Simulation summary

Q: What does PBEsol on HSE06 geometries give for a defect pair of silicon substituting for yttrium and zirconium substituting for yttrium in cubic Y2O3 in Ia-3, #206 (charge +1, spin 1/2, on the Y site with 6 O at a mean 2.28 Å and the Y site with 6 O at a mean 2.28 Å, about C1 symmetry, nucleus: Si with 4 O at 1.66 to 1.69 Å, part of the defect, 3.84 Å from the atom with the most spin) (remark: this charge is never the stable one; the isotropic part lacks core polarization)?
A: The ²⁹Si isotropic hyperfine coupling constant is -29.0 MHz and the anisotropic part b of the silicon-29 hyperfine interaction (where A∥ = a + 2b) is -0.80 MHz.

Task: estimate the PBEsol on HSE06 geometries result for mercury substituting for silicon in 4H-SiC (4H polytype, charge 0, spin 1, on the hexagonal site of Si, about Cs symmetry, nucleus: Si with 4 C at 1.84 to 1.88 Å, 1.84 Å from the atom with the most spin) (remark: the isotropic part lacks core polarization).
Answer: ²⁹Si isotropic hyperfine coupling constant 7.53 MHz and anisotropic part b of the silicon-29 hyperfine interaction (where A∥ = a + 2b) 0.15 MHz

Q: What does PBEsol on HSE06 geometries give for a copper interstitial defect in Si (charge 0, spin 1/2, about Td symmetry, nucleus: Si with 4 Si at 2.36 Å, 4.69 Å from the atom with the most spin, mean of 4 alike) (remark: probably depends on the cell's size; the isotropic part lacks core polarization)?
A: The ²⁹Si isotropic hyperfine coupling constant is -26.9 MHz and the anisotropic part b of the silicon-29 hyperfine interaction (where A∥ = a + 2b) is -0.24 MHz.

Task: estimate the DD-PBE0 on HSE06 geometries result for a defect pair of magnesium substituting for aluminum and silicon substituting for aluminum in theta-Al2O3 in C2/m, #12 (charge +1, spin 1/2, on the Al site with 4 O at a mean 1.77 Å and the Al site with 6 O at a mean 1.93 Å, about C1 symmetry, nucleus: Si with 4 O at 1.62 to 1.67 Å, part of the defect, 4.38 Å from the atom with the most spin) (remark: HSE06, which gave the structure, may spread the hole too far; the isotropic part lacks core polarization).
Answer: ²⁹Si isotropic hyperfine coupling constant 0.09 MHz and anisotropic part b of the silicon-29 hyperfine interaction (where A∥ = a + 2b) -0.22 MHz